DFT results

We ran r2SCAN+SOC on orthorhombic CsNa2CuBr4 in Cmcm and found that its SOC-induced valence-band spin splitting is 0.00 meV, its valence-band spin-splitting coefficient α is 0.00 eV Å, its conduction-band spin splitting is 0.00 meV and its conduction-band spin-splitting coefficient α is 0.00 eV Å.